Computed values

formula; symmetry; case; method; remark; result
SiAs2; -; sheet; DFT (LDA); -; electron affinity 4.0 eV
(0 1 0)-oriented TlRbCsSb surface; Imm2; 12.4 Å film; optB88-vdW; doubtful: it includes the strain energy of another functional's geometry; E_surf 0.3 J m⁻²